r²SCAN shifted to the HSE06 gap run on FLaO4Se (space group C2/m, no. 12) finished: threshold energy for direct absorption of 1 per micrometer = 6.86 eV, calculated blueshift of the absorption onset from the bandgap = 0.44 eV, threshold energy for direct absorption of 10 per micrometer = 7.35 eV, direct optical absorption coefficient α at λ = 589 nm = 0.00 per μm, ideal solar conversion efficiency of a 0.5 micron thick PV cell without phonon-assisted absorption = 0.0 %
r²SCAN run on BaCaMgSn2 (space group I-4m2, no. 119) finished: Bader partial charge averaged over Ba sites = 1.27 e, Bader partial charge averaged over Ca sites = 1.30 e, Bader partial charge averaged over Mg sites = 1.28 e, Bader partial charge averaged over Sn sites = -1.93 e